reduced-density amorphous InGaZnO4 (ρ = 5.53 g cm⁻³), O atom (neighbours Ga at 1.85 Å (which has 3 O), Zn at 1.94 Å (4 O), In at 2.12 Å (6 O); 2.89 Å from the defect) at an O vacancy (charge 0; the missing O was bonded to 1 In, 1 Ga and 1 Zn; nearest metals Ga at 1.6 Å, In at 1.8 Å, Zn at 1.9 Å, Zn at 3.1 Å and Zn at 3.1 Å), 1 eV broadening, energy scale calibrated to ZnO's measured peak
functional: r²SCAN with a full core hole
remark: such values missed their lab check; a learned potential made the glass; includes a lasting rearrangement of the glass
O K-edge absorption onset at a cross section of 0.25 Mb: 531.57 eV
E_centroid (O K-edge XAS, 528–548 eV): 538.63 eV
position of the 1st of 4 absorption peaks at the O K edge: 533.3 eV
O K-edge NEXAFS peak energy (2nd peak out of 4): 536.3 eV
O K-edge XANES peak position (peak 3 of 4): 540.3 eV
O K-edge XAS peak position (4th of 4 peaks): 544.5 eV